| Compound | Space group | System | Theory | Result |
|---|---|---|---|---|
| Ta2As3P | Cm | -2% uniaxial strain along [001] | GGA-PBEsol | cell volume per atom 17.0 Å^3/atom |
| Al2Se2ClBr | Pmm2 | -2.4% biaxial strain in the (001) plane | PBE+D3(BJ) | theoretical bandgap 0.93 eV |
| GeSb8Si3Zn4 | P-4, #81 | - | GGA-PBE | theoretical lowest direct band-gap energy E_dir 0.355 eV |
| LuO8ScTa2 | P2, #3 | - | SevenNet-0 (machine-learned potential) | cell volume per atom 12.3 Å^3/atom |